First-principles data

rev-vdW-DF2 predicts that WMoO6 (space group Pmc21) has a hole mass (harmonic mean over directions) of 1.741 m_e. DFT (PBEsol) predicts that Hg2SeTe (space group R3m) (remark: without LO-TO splitting) has a highest zone-center phonon of 160 cm-1. DFT (PBE) gives Zn3SSeTe (space group Cm) (under uniaxial strain of -0.8% in the [010] direction) an energy relative to the unstrained cell of 0.444 meV/atom and a uniaxial stress, positive in tension of -0.604 GPa. r²SCAN+rVV10 predicts that Cd3SeTe2 (space group Imm2) (-1.5% equibiaxial strain in (010)) has a theoretical band gap of 0.94 eV. revPBE predicts that an atomically thin sheet of W3Se5S (ε_biax = +1% in plane) (remark: doubtful) has an electron affinity of 3.61 eV. DFT (PBE) predicts that RhCo (space group P-6m2) (+1% equibiaxial strain in (11-20)) has a density of states at the Fermi level of 1.014 states/eV per atom, a mean Fermi velocity of 3.768 10⁵ m/s, a spin polarisation near the Fermi level of -33.89 %, a largest spin moment on one atom of 1.972 μB, an energy relative to the unstrained cell of 3.433 meV/atom and a mean in-plane stress, positive in tension of 4.276 GPa. DFT (PBE) gives fluorite-type PtSn2 (space group Fm-3m) an elastic constant C44 of 20.35 GPa. HSE06@PBE predicts that an atomically thin sheet of GaSbSeTe2 has a theoretical band gap of 0.59 eV. In the lab, Zn0.5Fe2.5O4 (alloy, spinel, Fd-3m) shows a saturation moment per atom of 0.829 μB. DFT (PBE) predicts that Fe5ZnO8 (space group F-43m) has a magnetic moment of 1.00 μB/atom. GLLB-SC predicts that Mo2S3Se (space group P3m1) (under uniaxial strain of -2% in the [0001] direction) (remark: doubtful) has an electron effective mass of 0.57 m_e. PBE+D3(BJ) gives cubic Li3Bi (space group Fm-3m) (under uniaxial strain of -2.25% in the [111] direction) an energy relative to the unstrained cell of 2.955 meV/atom and a uniaxial stress, positive in tension of -2.454 GPa. DFT (PBE) predicts that In3NAs2 (space group Imm2) has a formation energy of -0.03 eV/atom.